{"formula": "NH2(ads) on clean Ni(111)", "case": "molecularly adsorbed at 1.20 per nm²", "xc": "r2SCAN+rVV10", "shortest N-Ni bond length between adsorbate and surface [Å]": 1.92, "maximum change in N–H bond length upon adsorption [Å]": -0.009}